| crystal | space group | case | observed | functional | E_form [eV atom⁻¹] |
|---|---|---|---|---|---|
| PdGa2O3 | Cm | - | - | r²SCAN | -1.67 |
| In2AlN2 | P1 | - | - | r²SCAN | -0.64 |
| BaLa5Ir3 | P3m1 | - | - | r²SCAN | -0.62 |
| copper(I) telluride | Pbcm | spin-restricted | Cu2Te (phase not stated): formation enthalpy -41.8 kJ/mol (298.15 K) | r2SCAN+rVV10 | 0.04 |
| W26Ge | Im-3m | - | - | r²SCAN | 0.04 |
| Ca3Sb | P4/nmm | - | - | r²SCAN | -0.79 |
| CaFe2O4-type NaRu2O4 | - | - | - | r²SCAN | -1.29 |
| cubic perovskite barium manganite | - | - | - | r2SCAN+U | -2.39 |
| Al2GeSb2 | I41md | - | - | r2SCAN+rVV10 | -0.12 |
| Nb10V14GaSn7H2 | Pmm2 | - | - | r²SCAN | -0.16 |
| FeSc2TaS6 | P3m1 | - | - | r2SCAN+rVV10 | -1.52 |
| CrRh3O6 | P2/c | - | - | r2SCAN+U | -1.32 |
| Co6InN3 | Cm | - | - | r²SCAN | 0.20 |
| Y2MgTe4 | P-1 | spin-restricted | - | r2SCAN+rVV10 | -1.46 |
| Cr6Ru | P21/m | - | - | r²SCAN | 0.02 |
| Ni2VSb | P63/mmc | - | - | r²SCAN | -0.12 |
| Y4CN2 | P4122 | - | - | r2SCAN+rVV10 | -1.30 |
| CaMo2Al20 | Fd-3m | - | - | r²SCAN | -0.17 |
| TaMnSi2 | Immm | - | - | r²SCAN | -0.45 |
| FrWCl7 | P-1 | - | - | r²SCAN | -1.29 |
| δ-Ni2Al3 | - | - | formation enthalpy -67.5 kcal/mol (298 K) | GGA-PBEsol | -0.62 |
| ZrTi2Mo2N5 | C2/m | - | - | r²SCAN | -1.26 |
| AuHfO3 | Pmmm | - | - | r²SCAN | -2.23 |
| vanadium(II) phosphate | C2/m | - | - | r2SCAN+U | -2.45 |
| AgPdNbO4 | C2 | - | - | r²SCAN | -1.59 |
| Mg3Co4Ge3 | P4/nmm | - | - | r²SCAN | -0.18 |
| KSr5Ti4V2N12 | P4mm | - | - | r²SCAN | -1.43 |
| CrRu | Pmma | - | - | r²SCAN | 0.13 |
| GaSn2Sb | Pmm2 | - | - | r2SCAN+rVV10 | 0.11 |
| GdBi3O6 | P-1 | - | - | r2SCAN+rVV10 | -1.93 |
| LaSbTe3 | P2/m | - | - | r2SCAN+rVV10 | -1.00 |
| LaTiSbS6 | Pmc21 | - | - | r2SCAN+rVV10 | -1.21 |